Computed values

| Crystal | Symmetry | System | Method | Cell volume per atom [Å3/atom] |
|---|---|---|---|---|
| Sn2GeTeSe3 | P1 | P1 order with 42% unlike pairs | DFT (PBEsol) | 26.6 |